DFT results

We ran r2SCAN+rVV10 on the polar o-phase of ZrO$_2$ (Pca2₁) ((111) film, biaxial in-plane strain of +2%) and found that its volume per cation site is 34.68 Å³, its mean polar displacement of the anions from their fluorite sites is 0.263 Å and its mean in-plane stress (positive if tensile) is 6.2 GPa.